Simulation summary

G0W0@r2SCAN predicts that Ca4CdO5 (I4/m) has a hot-electron lifetime 15 eV above the conduction band edge (G0W0) of 1.08 fs.

G0W0@r2SCAN predicts that K₄TeO₅ (I4, #79) has a hot-electron lifetime 15 eV above the conduction band edge (G0W0) of 2.63 fs.